bismuth magnesium sulfide (Bi4MgS7) [Cm]; r²SCAN+rVV10; volume: 24.6 Å³ per atom
RhCu4 [I4/m]; DFT (r2SCAN); volume: 12.0 Å³ per atom
Ca-Au compound Ca6Au [P21/m]; DFT (r2SCAN); volume: 37.8 Å³ per atom
Mn-Fe-Co compound MnFe2Co [I4/mmm]; DFT (r2SCAN); volume: 11.7 Å³ per atom